Simulation summary

Crystal & Case & Method & Remark & Result \\
\hline
alpha-quartz GeO2 & Ge-site Al, charge -1, atom: O with 1 Ge at 1.71 Å and 1 Al at 1.75 Å, 1.8 Å from the defect & r2SCAN ΔSCF & such values missed their lab check & ΔBE(O 1s) vs. defect-free bulk -1.66 eV; initial-state contribution to the O 1s core-level shift relative to the perfect crystal -1.88 eV; screening contribution to the O 1s binding-energy shift with respect to the pristine crystal 0.22 eV \\
low-density a-InGaZnO4 model with ρ = 5.53 g·cm⁻³ & O atom (neighbours Zn at 2.03 Å (which has 4 O), In at 2.05 Å (4 O), In at 2.10 Å (5 O); 2.81 Å from the defect) at an O vacancy holding one H (charge +1; as H on metal; the missing O was bonded to 3 In and 1 Ga; nearest metals Ga at 1.9 Å, In at 2.3 Å, In at 2.4 Å, In at 2.5 Å and In at 3.0 Å) & HSE06 ΔSCF on r2SCAN geometries & not checked against measurements; a learned potential made the glass; without the cell's charged background, about 0.2 eV higher per unit of positive charge & O 1s core-level shift (CLS) from the mean O binding energy in the pristine film 0.32 eV \\